First-principles data

Within r2SCAN meta-GGA, the iridium platinum nickel silicide IrPtNi2Si2 (P4mm) is found to have a density of states within about 0.2 eV of the Fermi level of 0.392 states/eV per atom.
Within HSE06 hybrid DFT, CaLiAl intermetallic (P-62m) (using the CaMgAl cell parameters) (remark: doubtful) is found to have a density of states within about 0.2 eV of the Fermi level of 0.802 states/eV per atom.
Within PBEsol+SOC, CoNi2Cd3 intermetallic (P4/mmm) (using the CoNi2Ga3 cell parameters) is found to have a density of states within about 0.2 eV of the Fermi level of 0.604 states/eV per atom.
Within MS-B86bl, InAlBSb3 (Cm) is found to have a density of states within about 0.2 eV of the Fermi level of 0.024 states/eV per atom.
body-centered cubic potassium metal (biaxial ε∥ = -1%, (001) plane) was studied in optPBE-vdW, where its density of states within about 0.2 eV of the Fermi level equals 0.742 states/eV per atom, its mean Fermi velocity equals 8.255 10⁵ m/s, its Drude plasma energy (mean over directions) equals 4.227 eV, its Drude plasma energy (in the basal plane) equals 4.230 eV, its Drude plasma energy (along c) equals 4.221 eV and its resistivity times mean free path, ρλ (mean over directions) equals 21.81 10⁻¹⁶ Ω m². In the lab, unstrained K (Im-3m) shows a plasma energy of 3.94 eV (from optical plasma edge, core polarisation neglected). In the lab, unstrained K (bcc, Im-3m) shows a plasma energy of 3.72 eV (optical).
Within vdW-DF3-opt2, BaZn2GeAl (I4mm) (on the lattice of BaZn2GeSi) is found to have a density of states within about 0.2 eV of the Fermi level of 0.365 states/eV per atom.
Within r2SCAN meta-GGA, MgLaPd2Al (I-4m2) is found to have a density of states within about 0.2 eV of the Fermi level of 0.537 states/eV per atom.
Within HSE06 hybrid DFT, ditantalum silicide (Ta2Si) (P-3m1) (biaxial ε∥ = -1%, (10-10) plane) is found to have a density of states within about 0.2 eV of the Fermi level of 0.283 states/eV per atom, a mean Fermi velocity of 5.205 10⁵ m/s, an energy relative to the unstrained cell of 1.366 meV/atom and a mean in-plane stress, positive in tension of -0.893 GPa.
Within WC, MoRhAl intermetallic (Imm2) (using the MoRhCu cell parameters) is found to have a density of states within about 0.2 eV of the Fermi level of 0.611 states/eV per atom and a mean Fermi velocity of 4.153 10⁵ m/s.
Within vdW-DF-cx, the hafnium silicide Hf3Si (I4/mmm) is found to have a density of states within about 0.2 eV of the Fermi level of 0.761 states/eV per atom and a mean Fermi velocity of 3.533 10⁵ m/s.
Within DFT (PBEsol), TaTiC2 (Pmmn) is found to have a density of states within about 0.2 eV of the Fermi level of 0.290 states/eV per atom.
Within HSE06 hybrid DFT, CaMg2Hg2 intermetallic (I4/mmm) (using the CaMg2Au2 cell parameters) is found to have a density of states within about 0.2 eV of the Fermi level of 0.448 states/eV per atom.
Ru2TiCN2 (I4/mmm) (using the Hf2TiCN2 cell parameters) was studied in LAK, where its density of states within about 0.2 eV of the Fermi level equals 0.767 states/eV per atom, its spin polarisation near the Fermi level equals -68.94 % and its largest spin moment on one atom equals 1.182 μB.
Within N12, Nb5In intermetallic (P4/mmm) is found to have a density of states within about 0.2 eV of the Fermi level of 0.805 states/eV per atom.
Within DFT-LDA, Ba2Zn4AlGaPb2 (Amm2) (remark: doubtful) is found to have a density of states within about 0.2 eV of the Fermi level of 0.383 states/eV per atom.
NiPd3In2 (P-3m1) (on the lattice of NiCu3In2) was studied in r2SCAN meta-GGA, where its density of states within about 0.2 eV of the Fermi level equals 0.346 states/eV per atom.